Formula	Symmetry	Case	Method	Remark	Result
monoclinic Ga2O3	-	(Cl_O–Li_Ga) defect complex, charge +1, spin 1, on the Ga site with 4 O at a mean 1.84 Å and the O site with 3 Ga at a mean 1.91 Å, about Cs symmetry, nucleus: O with 3 Ga at 1.86 to 2.04 Å, 2.4 Å from the atom with the most spin, mean of 2 alike	HSE06	-	¹⁷O A-tensor eigenvalue of smallest magnitude -6.80 MHz; ¹⁷O principal hyperfine coupling constant (middle by magnitude) -6.93 MHz; ¹⁷O principal hyperfine coupling constant (largest in magnitude) -53.1 MHz; core spin-polarisation contribution to A_iso(¹⁷O) 13.1 MHz
rock salt AlN with In on 4.17% of the cation sites and La on 4.17% of the cation sites	-	stress-free, one quasi-random Al44In2La2N48 cell	HSE06 on r²SCAN+rVV10 geometries	this method missed its lab check	calculated VBM–CBM gap (counting any defect levels) 4.86 eV
gaseous Ru(SiClF2)Cl3	-	-	PW6B95-D3(BJ)//ωB97X-D3(BJ)	-	triplet energy relative to the singlet state 4.0 kJ mol⁻¹
hydroxylated m-ZrO2(-111) at a bridging OH coverage of 4.5 nm⁻²	-	N atom (in C7H12NOZr; bonded to 2 C and Zr, and to Zr of the surface) of the adsorbed product of the step O-Zr(C5H5)(NMe2)2* + H2O → O-Zr(C5H5)(NMe2)(OH)* + HNMe2 (earlier: ZrCp(NMe2)3 binds at O-H and loses NMe2 as HNMe2), adsorption density 0.75 nm⁻²	HSE06 ΔSCF on r²SCAN+rVV10 geometries	not checked against measurements; the product may have lower forms	ΔEB N 1s relative to ZrCp(NMe2)3 in the gas phase, N with 2 C and Zr neighbours, averaged over 3 atoms -0.07 eV
transition state for P penetration into the Rh(111) surface	-	P coverage 1.8 nm⁻², path between the lowest-energy surface site and the lowest-energy site at 2.15–4.3 Å depth	rev-vdW-DF2	the saddle leads to a state with a displaced host atom	height h of P above the top atoms of the bare surface -1.01 Å; nearest P–Rh separation 2.19 Å; AIM atomic charge q_P 0.40 e
bare β-Si3N4(0001)	-	C atom (bonded to 3 H and Si; one of 3 alike) of intact adsorbed SiMe3(NMe2), coverage 0.67 per nm²	PBEsol ΔSCF on r²SCAN+rVV10 geometries	not checked against measurements; the surface is metastable, as it has a lower form; at best metastable, as a reacted form is lower	binding-energy offset of the C 1s XPS peak from that of C bonded to 3 H and one Si in gas-phase N-(trimethylsilyl)dimethylamine 0.41 eV
amorphous ZrO2 on amorphous Al2O3	-	Zr atom (bonded to 7 O at 2.08 to 2.23 Å; 2.2 Å from the defect's centre; 4.0 Å into the amorphous ZrO2 from the interface) at an O vacancy (charge +2; 4.1 Å into the amorphous ZrO2 from the interface) in a stack	r²SCAN ΔSCF on HSE06 geometries	atoms' shifts narrowly missed their lab check; one small model of the interface; includes a wider rearrangement of the stack	Zr 3d chemical shift relative to the same atom in the absence of the defect 0.49 eV
Mg substituting for Al at the Σ5 (310)[001] symmetric tilt grain boundary in θ-CuAl2	-	most stable site, one solute atom per 0.91 nm²	r2SCAN	-	distance from the Mg solute to the nearest Al atom 2.76 Å; distance from the Mg solute to the nearest Cu atom 2.89 Å; Bader partial charge of the Mg impurity atom 1.57 e; V_Vor(Mg solute) 18.1 Å3
subsurface interstitial N under the Si-terminated hexagonal MoSi2(10-11) surface	-	the most weakly bound atom of an adsorbed layer of 9.8 N atoms/nm² (7 per cell), with the others left on the surface, most stable site up to 2.15 Å deep	rev-vdW-DF2	the layer reconstructs the surface, and other reconstructions may be lower; a whole plane shifted sideways, so it may depend on the slab's size	height h of N above the top atoms of the bare surface -0.47 Å; nearest N–Si separation 1.75 Å; nearest N–Mo separation 2.20 Å; minimum separation between this N and the remaining N adatoms 2.94 Å; AIM atomic charge q_N -1.93 e
an O vacancy near the interface of SiO2 on the polar faces of Al0.25Ga0.75N	-	1.0 Å into the amorphous SiO2 from interface 1, the metal face, (0001), of Al0.25Ga0.75N against SiO2	TASK	one site in one model; includes a wider rearrangement of the stack; the same calculation in HSE06 missed its lab check	ε(+2/0) − E_VBM, Al0.25Ga0.75N 1.87 eV
interstitial H in amorphous In-Sn-Zn oxide (In:Sn:Zn = 1:1:1)	-	150-atom sample no. 2, Fermi level at the conduction band minimum, against ½H2	HISS	a learned potential made the glass; not checked against measurements	defect formation energy at the lowest-energy site, q = +1 -1.55 eV; formation energy of the charge -1 defect at its most stable site, with only hydrides counted in the -1 state 0.42 eV
4H-SiC	P63mc, hexagonal	(S_C–V_Si) defect complex, 4H phase, S = 1/2 center at the C h site and Si k site, net charge -1 e, local symmetry close to C1	DD-PBE0 on HSE06 geometries	-	total spin-up minus spin-down population of the C atoms 0.92 electrons; total spin-up minus spin-down population of the S atoms 0.02 electrons; total spin-up minus spin-down population of the Si atoms 0.06 electrons